DFT results

We ran r2SCAN on Sc₂MoB₅ (space group Cmcm) and found that its formation enthalpy is -0.80 eV atom⁻¹.
We ran r2SCAN+rVV10 on ThSnN (space group P4/nmm) and found that its formation enthalpy is -1.40 eV atom⁻¹.
When Tc₃GaAl₂Si₃ (space group Pmmn) is calculated with HSEsol, the formation enthalpy is -0.79 eV atom⁻¹.
We ran HSE06+D3 on Pb2Bi2Te2Se3 (space group P-3m1) and found that its formation enthalpy is -0.46 eV atom⁻¹.